First-principles data

Calculations on Ru(tmm)(CO)3 adsorbed on Al/Ru-terminated RuAl(110) (tmm: trimethylenemethane) with rev-vdW-DF2 (remark: a pose with a barely broken bond is lower; some starts fell apart, so it may be short-lived) yield a length of the longest C-C bond within the adsorbed species of 1.47 Å and a maximum C–O bond distance in the adsorbate of 1.25 Å.

With rev-vdW-DF2, we obtain for Co(iPr-dad)2 adsorbed on Si-terminated CoSi2(111) precovered with 6.1 H per nm² (1.49 nm² cell, iPr-dad: 1,4-diisopropyl-1,4-diazabutadiene) a length of the longest C-C bond within the adsorbed species of 1.53 Å, a maximum Co–N bond distance in the adsorbate of 1.91 Å and a maximum C–N bond distance in the adsorbate of 1.47 Å.

With rev-vdW-DF2, we obtain for cyclo[CH(SiH3)CHCHCHCH] adsorbed on Mo/Si-terminated tetragonal MoSi2(110) (remark: some starts fell apart, so it may be short-lived) a length of the longest C-C bond within the adsorbed species of 1.54 Å.